Calculated properties

With PET-OMAD-S (machine-learned potential), we obtain for Zn3HgTe4 [#156] (remark: without LO-TO splitting) a highest zone-center phonon of 192 cm-1.
With GGA-PBEsol, we obtain for Hf2Co [#225] a bulk modulus of 136 GPa.
With PET-OMat-S (machine-learned potential), we obtain for Al6PAs2Sb3 [P3m1] a volume of 26.3 Å³/atom.
With r²SCAN, we obtain for AlBO3 [R-3c] (on the lattice of GaBO3) a mean distance to the nearest neighbour of 1.515 Å and a mean distance from the Al site to its 6 nearest neighbours of 1.988 Å.
Calculations on a sheet of Ti2Cl3Br3 (+0.5% biaxial strain in its plane) with PBE+rVV10L (remark: doubtful) yield an ionization potential of 5.08 eV.
With PET-OMAD-S (machine-learned potential), we obtain for Al3InAs4 [#10] (at a pressure of 2.5 GPa) a volume of 18.8 Å³/atom.
With GGA-PBE, we obtain for NbLi2AsO6 [#148] a volume of 9.9 Å³/atom.
With r²SCAN, we obtain for hexagonal-diamond Ge (remark: doubtful: the gap is so narrow that the bands may be crossed or inverted) a calculated band gap of 0.10 eV.
With revPBE, we obtain for ScNbO4 [P-4m2] a volume of 11.1 Å³/atom.
With r2SCAN+D3(BJ), we obtain for BiCuSeCl2 [#63] ((001) biaxial strain, ε = +1.6%) a longest distance from Cl to its first shell of neighbours of 2.895 Å and a strain normal to the (001) plane of -0.983 %.
With MACE-MPA-0 (machine-learned potential), we obtain for Ba2AsNbO6 [P4/mmm] a volume of 14.7 Å³/atom.
Calculations on K2TeBr3I3 [#160] with GGA-PBEsol yield a formation energy of -1.03 eV/atom.